Computed values

Formula	Space group	Case	Functional	Remark	Result	lab value
B3P2N	Cmcm	-	LDA	doubtful: it includes the strain energy of another functional's geometry	formation energy -0.34 eV per atom	-
Ca$_2$IrZn$_6$	P-3m1, No. 164	-	BLYP	doubtful: it includes the strain energy of another functional's geometry	formation energy -0.41 eV per atom	-
GaN$_6$Sc$_3$Y$_2$	C2/m, No. 12	(1 0 0) face, 13.7 Å film	HISS	doubtful: it includes the strain energy of another functional's geometry	surface energy 0.92 J/m²	-
CuGeS$_7$Y$_3$	P6$_3$, No. 173	chlorine on the sulfur site (site 2 of 3), 1 in 28	DD-RSH-CAM	doubtful	calculated widest gap near the Fermi level 1.333 eV	undoped CuGeS7Y3 (hexagonal, P63): band gap = 2.12 eV (approximate value)
CaGaInPd$_2$	P4/nmm, No. 129	(1 0 0) face, 8.7 Å film	HSE06	-	calculated band gap 0.00 eV	-
GaRu$_4$Ti$_5$	P4/mmm, No. 123	(1 1 0) face, 6.5 Å film	LDA	doubtful: it includes the strain energy of another functional's geometry	surface energy 2.75 J/m²	-
Mg$_2$SiTe$_4$	I-42m, No. 121	antimony on the tellurium site, 1 in 20	r²SCAN	-	net spin moment of the cell 1 μB; largest spin moment on one atom 0.321 μB	-
AlV$_3$W$_2$	P4/mmm, No. 123	silicon on the aluminum site, 1 in 4	r2SCAN+D3(BJ)-ATM+SOC	doubtful: the average over energy may be far from the value at the Fermi level itself, and can even change the other way	density of states within about 0.4 eV of the Fermi level 0.739 states/eV per atom	-
Fe3B2	P4/mbm	-	PBEsol	-	transverse speed of sound in a polycrystal 4.316 km/s; elastic Debye temperature 704.6 K	-
LiRuSiTa	F-43m, No. 216	(1 1 0) face, 19.1 Å film	HSE06	-	work function 3.46 eV	-
SrTcO3	C2/m	In substituting for Tc, 1 in 6	HSE06	-	lattice constant a 12.92 Å; lattice constant b 5.823 Å; lattice constant c 4.281 Å; mean distance from the doped site to its 5 nearest neighbours 2.255 Å; change in volume per atom 4.608 %	-
CrRaS$_2$	P4/nmm, No. 129	(1 0 0) face, 9.2 Å film	r²SCAN	-	work function 3.15 eV	-
ScAuCuGa	F-43m	Ag substituting for Cu, 1 in 8	vdW-DF2	-	density of states within about 0.4 eV of the Fermi level 0.449 states/eV per atom	-
ordered ZnS$_{0.5}$Se$_{0.5}$	Pmc2$_1$, No. 26	-	PET-OMat-S (machine-learned potential)	-	volume 21.9 Å³ per atom	-
Ti3SiO8	P2/m	neutral O vacancy (site 2 of 4), 48-atom cell, from the pure elements	HSE06	doubtful: it includes the strain energy of another functional's geometry	formation energy 5.06 eV	-
Mn$_3$Pt	Pm-3m, No. 221	(1 1 1) face, 8.3 Å film	r²SCAN	doubtful: it includes the strain energy of another functional's geometry	surface energy 2.09 J/m²	-
MoV$_3$W$_3$	P-1, No. 2	(0 0 1) face, 12.1 Å film	PBEsol	-	density of states within about 0.2 eV of the Fermi level 0.815 states/eV per atom	-
Hf$_3$S$_2$SeTe$_3$	R3, No. 146	2D form, 4 layers	rev-vdW-DF2	-	density of states within about 0.2 eV of the Fermi level 0.200 states/eV per atom	-
V3Te2	I4/mmm	-	r2SCAN+D3(BJ)	-	lattice constant a 3.271 Å; lattice constant c 17.68 Å; density 7.164 g/cm³; mean distance to the nearest neighbour 2.661 Å; mean spacing of the layers 8.840 Å	-
Ba$_2$CuN$_2$	I4/mmm, No. 139	neutral boron at an interstitial site, 25-atom cell	r²SCAN	-	largest shift of a host atom 2.124 Å	-
ClCs$_2$ORb	Cmcm, No. 63	nitrogen on the oxygen site, 1 in 6	HISS	-	calculated widest gap near the Fermi level 1.826 eV; calculated gap between filled and empty levels 1.826 eV; net spin moment of the cell 1 μB; largest spin moment on one atom 0.934 μB	-
CoNi$_2$Pt	I4/mmm, No. 139	(1 0 0) face, 5.4 Å film	optB88-vdW	-	work function 4.95 eV	-
tetragonal magnesium cobalt hydride	-	neutral magnesium antisite on the cobalt site, 32-atom cell, from the pure elements	MS1	-	formation energy 4.14 eV	-
Ir$_3$Ru	P-6m2, No. 187	copper on the iridium site (next to 12 Ir), 1 in 27	PBEsol	doubtful	substitution energy 0.39 eV	-
rocksalt tin selenide	-	-	LDA	doubtful: the k-points may have missed a band edge, or a crossing of bands	calculated gap between filled and empty levels 0.048 eV	-
Ag2Mo2O7	P-1	Hg substituting for Ag (5-fold site), 1 in 8	r²SCAN	doubtful	net spin moment of the cell 0.992 μB	-
GaMg$_2$	P-62m, No. 189	(10-10) face, 6.7 Å film	PBEsol	doubtful	density of states within about 0.2 eV of the Fermi level 0.357 states/eV per atom	-
Br$_2$ClRb	Cm, No. 8	(0 1 0) face, 5.1 Å film	LDA	-	electron affinity 4.43 eV	-
θ-tantalum nitride	P-6m2, No. 187	sodium on the tantalum site, 1 in 18	HSE06	-	density of states within about 0.4 eV of the Fermi level 0.149 states/eV per atom	-
AgCu$_4$	C2/m, No. 12	(0 0 1) face, 4.1 Å film	r²SCAN	-	surface energy 1.76 J/m²	-
Na₂HOBr	P2₁/m	V_Na⁰ (4-fold site), 30 atoms per supercell	HSE06	-	calculated widest gap near the Fermi level 4.660 eV; calculated gap between filled and empty levels 0.000 eV; largest spin moment on one atom 0.180 μB	-
ordered Ge$_{0.75}$Si$_{0.25}$	I-42d, No. 122	(1 1 0) face, 7.9 Å film, hydrogen-capped	HSE06	-	distance between the film's outermost nuclei other than H 5.946 Å; shortest distance between two atoms other than H 2.386 Å	-